Simulation summary

oxygen vacancy near the interface of germanium (001) with Al2O3 (6.0 Å into the amorphous Al2O3 from interface 1, the upper (001) face of Ge against Al2O3, total charge +1, reaction: H in the O vacancy → the vacancy + H on a nearby anion) was studied in r2SCAN meta-GGA (remark: one path at one site in one model; not checked against measurements), where its ΔE_rxn equals 2.17 eV. Within harmonic transition-state theory on optB88-vdW//rev-vdW-DF2, the reaction WH2Cp2* + O* → WH2(Cp)* + cyclo[CH(O)CHCHCHCH]* on W(110) (remark: the same calculation in rev-vdW-DF2 missed its lab check on barriers; an adsorbate's ring lies on the surface, and has nearly left its metal; the saddle is only one stage's, and another may be higher; a lower path, on which other bonds change too, may exist; DFT didn't follow the whole path) is found to have a log10 of the forward rate constant in s⁻¹ at 200 °C, per site at unit coverages of -11.3, a log10 of the forward rate constant in s⁻¹ at 300 °C, per site at unit coverages of -7.2 and a log10 of the forward rate constant in s⁻¹ at 400 °C, per site at unit coverages of -4.3. A pair made of a single vacancy and As on a lattice site (V_{C}–As_{C}) in C [Fd-3m, no. 227] (M_tot = 2 μ_B at q = +1, M_tot = 1 μ_B at q = 0) was studied in DD-r2SCAN (remark: such values missed their lab check), where its vertical emission energy for recombination of a conduction band electron with the defect in charge state +1 equals 4.79 eV, its E_abs for electron photoemission to the conduction band from q = 0 (vertical) equals 4.98 eV, its vertical emission energy for recombination of a valence band hole with the defect in charge state 0 equals 0.61 eV and its vertical photoionization energy for hole emission from charge state +1 equals 0.79 eV. Within PBE0-D3(BJ)//ωB97X-D3(BJ), the gas-phase abstraction reaction Al(CH3CH(CH3)O)(CH3)2 + Br → Al(CH3CH(CH2)O)(CH3)2 + HBr is found to have a heat of reaction ΔH at 298 K of 56.7 kJ/mol. Within DD-PBE0 on HSE06 geometries, a Br atom occupying an O lattice site (Br_{O}) in monoclinic HfO2 [P2_1/c, no. 14] (charge 0, spin 1/2, on the O site with 3 Hf at a mean 2.08 Å, about C1 symmetry, nucleus: Hf with 6 O at 2.08 to 2.24 Å and 1 Br at 2.49 Å, with the most spin) is found to have a ∫(ρ↑ − ρ↓) dV over the atom's Voronoi cell of 0.354 electrons. Within BEEF-vdW on rev-vdW-DF2 geometries, an ordered monolayer of the sulfonic acid C4H10O3S (R-SO3H → RSO3* + ½ H2, R = butyl) on clean Ta(110) single-crystal surface (4.35 molecules/nm², 1 per cell) (remark: this kind of calculation missed its lab check; such changes were mostly too negative; its size may be too small, as electrons can leak through the layer) is found to have a ΔΦ of -3.16 eV. silicon on the hafnium site near the interface of a-HfO2 on a-InGaZn4O7 (1.2 Å into the amorphous HfO2 from interface 1, at a site bonded to 5 O, Fermi level at the VBM of amorphous InGaZn4O7, against Si and hcp Hf) was studied in r2SCAN meta-GGA (remark: one site in one model; includes a wider rearrangement of the stack; not checked against measurements), where its formation energy of the defect with charge q = 0 equals 1.88 eV. Within r2SCAN+rVV10, a wurtzite-phase AlN(0001) film with top and bottom NiAl(110) electrodes shorted together (8 cation planes thick, CsCl-type NiAl strained to fit the film, abrupt single-domain model, polarized from bottom to top, with one N moved from the film's outermost layer into the electrode at the bottom interface, one per 42 Å², neutral cell, planes counted from the interface that the polarization points away from) (remark: not checked against measurements; the electrode is strained by up to 6.0%; an electrode reconstructed) is found to have a polar cation–anion off-centring along the film normal in cation layer 8 of 0.63 Å. An added N atom (bonded to 3 Si at 1.77 to 2.02 Å; 0.3 Å into the amorphous SiO2 from the interface at the Si face (0001) of 4H-SiC) at a C dangling bond (backed by three Si, a C adatom over a second-layer C) with N in place of the C (charge 0; 0.3 Å into the amorphous SiO2 from the interface at the Si face (0001) of 4H-SiC) in a stack of SiO2 on the polar planes of SiC (4H polytype) was studied in PBEsol ΔSCF on HSE06 geometries (remark: atoms' shifts narrowly missed their lab check; one small model of the interface; atoms move off their sites), where its N 1s BE (vs. 4H-SiC VBM, calibrated to one measured line) equals 395.16 eV. Interstitial W in alpha-Al2O3 [R-3c] (net spin 1 μB at charge +5 and 0 μB at charge +4) was studied in r2SCAN meta-GGA (remark: one charge is never the lowest (negative U); the same atoms are lower as another defect; it has rearranged away from the named sites; a lower electronic state was found; an unsure charge correction; one vibration describes it poorly; such values missed their lab check), where its SHR in charge state +5, from the geometry of charge state +4 equals 38, its 1D effective phonon energy ħΩ, charge +5, +5/+4 CCD equals 41 meV, its SHR in charge state +4, from the geometry of charge state +5 equals 32, its 1D effective phonon energy ħΩ, charge +4, +5/+4 CCD equals 47 meV and its emission FWHM at 0 K for electron capture in charge state +5 equals 0.53 eV. The adsorbed product of the step WCl5 → WCl4* + Cl* on uncovered (0001) face of titanium (adsorption density 0.84 nm⁻²) was studied in r2SCAN on r2SCAN+rVV10 geometries (remark: the product may have lower forms), where its work function of the adsorbate-covered surface equals 4.15 eV. An ordered monolayer of the thiol C12H26S (R-SH → RS* + ½ H2, R = dodecyl) on bare Al(111) was studied in optB88-vdW on rev-vdW-DF2 geometries (remark: this kind of calculation missed its lab check), where its packing density with the lowest energy per molecule among 3.63, 4.15 and 4.84 equals 4.15 molecules/nm².